Computed values

- CoPtNi2Si5 [#156], (11-20) slab, 7.5 Å thin film: r2SCAN+rVV10 density of states within about 0.2 eV of the Fermi energy 0.418 states/eV per atom
- Zn3SeTe2 [#25], Te-site Bi (BiTe) (site 2 of 3), on 1 of 8 sublattice sites: r2SCANh (remark: doubtful) total spin magnetic moment of the cell 0.500 μ_B, largest atomic spin magnetic moment 0.135 μ_B